With r²SCAN+rVV10, we obtain for cesium promethium bismuth sulfide (Cs$_{3}$Pm$_{2}$BiS$_{6}$) (C2/m, No. 12) an average Bader volume per Cs atom of 36.1 Å3, an average Bader volume per Pm atom of 18.8 Å3, an average Bader volume per Bi atom of 22.5 Å3 and an average Bader volume per S atom of 32.6 Å3.
With r²SCAN shifted to the HSE06 gap, we obtain for InGe$_{2}$TaO$_{8}$ (I-4m2, No. 119) a static refractive index n(0) of 1.98, a high-frequency dielectric constant of 3.91, an index of refraction at 589 nm of 2.01, an optical birefringence (λ → ∞) of 0.093, a refractive-index anisotropy at 589 nm of 0.097 and an Abbe number of 40.
Calculations on rubidium barium zinc fluoride (Rb$_{3}$BaZn$_{2}$F$_{9}$) (P-3m1, No. 164) with hybrid DFT (HSE06) yield a computed minimum vertical gap between the valence and conduction bands of 6.79 eV and a computed E$_{g}$ (with SOC) of 6.68 eV.
With r²SCAN+U, we obtain for potassium cerium cadmium chloride (KCeCdCl$_{6}$) (P-31c, No. 163) a formation energy relative to the convex hull of 37 meV per atom and a density of 2.91 g cm⁻³.